DFT results

Within r²SCAN, TlBa2Hf2TaO9 (P-3m1) is found to have a total magnetic moment per atom of 0.00 μB per atom.
Be4NiO5 (Pmn21) was studied in r²SCAN, where its total magnetic moment per atom equals 0.00 μB per atom.
Within r²SCAN, Ba3SrAl2Os2O12 (Pn-3m) is found to have a total magnetic moment per atom of 0.00 μB per atom.
Ir2Si3 (Pca21, #29) was studied in r²SCAN, where its total magnetic moment per atom equals 0.00 μB per atom.
Y4ZrSi (C2/m) was studied in r²SCAN, where its total magnetic moment per atom equals 0.01 μB per atom.
CaMoO3 (P-1, #2) was studied in r²SCAN, where its total magnetic moment per atom equals 0.00 μB per atom.
BaCr2Te4 (P21/m, #11) was studied in r²SCAN (remark: the magnetic order is undecided), where its total magnetic moment per atom equals 0.00 μB per atom.
MoGeBi (Cccm, #66) was studied in r2SCAN+rVV10, where its total magnetic moment per atom equals 0.00 μB per atom.
In8C (P-3m1) was studied in r²SCAN, where its total magnetic moment per atom equals 0.00 μB per atom.
V2WO7 (P21, #4) was studied in r2SCAN+U+rVV10 (remark: the magnetic order is undecided), where its total magnetic moment per atom equals 0.05 μB per atom.
Within r²SCAN, Zr2Ta2Os3Zn (R-3m, #166) is found to have a total magnetic moment per atom of 0.00 μB per atom.
ScZn4Ge2 (Pnma, #62) was studied in r²SCAN, where its total magnetic moment per atom equals 0.00 μB per atom.
Within r²SCAN, PbMg2O4 (Pmma) is found to have a total magnetic moment per atom of 0.00 μB per atom.
defect chalcopyrite HgAl2Se4 was studied in r²SCAN, where its total magnetic moment per atom equals 0.00 μB per atom.
Mg3ScN3 (R-3, #148) was studied in r²SCAN, where its total magnetic moment per atom equals 0.00 μB per atom.
Within r2SCAN+rVV10, AlSnAsO4 (P21, #4) is found to have a total magnetic moment per atom of 0.00 μB per atom.
TaFe2C (I4/mmm, #139) was studied in r²SCAN, where its total magnetic moment per atom equals 1.27 μB per atom.
CaZrP2 (R-3m, #166) was studied in r²SCAN, where its total magnetic moment per atom equals 0.00 μB per atom.
Hf2Mn4Zn3C3 (Cmcm, #63) was studied in r²SCAN, where its total magnetic moment per atom equals 0.00 μB per atom.
Sr2GaRuO6 (Pm-3m, #221) was studied in HSE06, where its total magnetic moment per atom equals 0.15 μB per atom.
CsNiO2 (C2/m) was studied in r²SCAN (remark: the magnetic order is undecided), where its total magnetic moment per atom equals 0.00 μB per atom.
AlGe3MoN5 (P-1, #2) was studied in r²SCAN, where its total magnetic moment per atom equals 0.00 μB per atom.
Within r²SCAN, SrNbVO6 (P212121, #19) is found to have a total magnetic moment per atom of 0.00 μB per atom.
VSe2O6 (P4cc, #103) was studied in r2SCAN+U+rVV10 (remark: the magnetic order is undecided), where its total magnetic moment per atom equals 0.06 μB per atom.
La12Cu5AlSi3Te3S25 (P1, #1) was studied in rev-vdW-DF2, where its total magnetic moment per atom equals 0.00 μB per atom.
CaZnUO5 (P-1, #2) was studied in r²SCAN, where its total magnetic moment per atom equals 0.00 μB per atom.
DyV8O12 (I41/amd, #141) was studied in r2SCAN+U (remark: 4f moments left out), where its total magnetic moment per atom equals 0.00 μB per atom.
Ga2B3 (Cmmm) was studied in r²SCAN, where its total magnetic moment per atom equals 0.00 μB per atom.
CoPd2ZrO6 (Cmmm, #65) was studied in r2SCAN+U, where its total magnetic moment per atom equals 0.00 μB per atom.
Within r2SCAN+U+rVV10, Li2SnF6 (P42/mnm, #136) is found to have a total magnetic moment per atom of 0.00 μB per atom.
Within r²SCAN, Au4ZrO4 (P21, #4) is found to have a total magnetic moment per atom of 0.00 μB per atom.
Within r²SCAN, ScSi2O6 (P2/c) is found to have a total magnetic moment per atom of 0.00 μB per atom.